Simulation summary

Within PBEsol+DMFT, Zr2NbWN4 [C2/m] is found to have a maximum long-time d-shell magnetic moment in the paramagnetic phase of 0.085 μ_B, a highest instantaneous on-site magnetic moment of the d electrons of 1.594 μ_B and a quasiparticle mass enhancement factor m*/mb of 1.039.
Within PBEsol+DMFT, PdTi [P4/nmm, tetragonal] is found to have a maximum long-time d-shell magnetic moment in the paramagnetic phase of 0.164 μ_B, a highest instantaneous on-site magnetic moment of the d electrons of 1.655 μ_B and a quasiparticle mass enhancement factor m*/mb of 1.164.
Within PBEsol+DMFT, Sn2In3Ni6Pd [P-3m1, trigonal] is found to have a maximum long-time d-shell magnetic moment in the paramagnetic phase of 0.074 μ_B, a highest instantaneous on-site magnetic moment of the d electrons of 0.947 μ_B and a quasiparticle mass enhancement factor m*/mb of 1.296.
AlCr2ScO6 [R3, rhombohedral] was studied in PBEsol+DMFT, where its maximum long-time d-shell magnetic moment in the paramagnetic phase equals 2.913 μ_B and its highest instantaneous on-site magnetic moment of the d electrons equals 3.057 μ_B.
ZnNiSi6N6 [Fm-3m, cubic] was studied in PBEsol+DMFT, where its maximum long-time d-shell magnetic moment in the paramagnetic phase equals 0.000 μ_B and its highest instantaneous on-site magnetic moment of the d electrons equals 0.745 μ_B.
Ti2PSe2 [R-3m, rhombohedral] was studied in PBEsol+DMFT, where its maximum long-time d-shell magnetic moment in the paramagnetic phase equals 0.064 μ_B, its highest instantaneous on-site magnetic moment of the d electrons equals 1.551 μ_B and its quasiparticle mass enhancement factor m*/mb equals 1.122.
Within PBEsol+DMFT, Ni3GeS2 [P6_3/mmc, hexagonal] is found to have a maximum long-time d-shell magnetic moment in the paramagnetic phase of 0.190 μ_B, a highest instantaneous on-site magnetic moment of the d electrons of 1.043 μ_B and a quasiparticle mass enhancement factor m*/mb of 1.500.
CrS [P63/mmc] (+2.4% biaxial strain in the (0001) plane) was studied in PBEsol+DMFT, where its maximum long-time d-shell magnetic moment in the paramagnetic phase equals 3.045 μ_B and its highest instantaneous on-site magnetic moment of the d electrons equals 3.364 μ_B.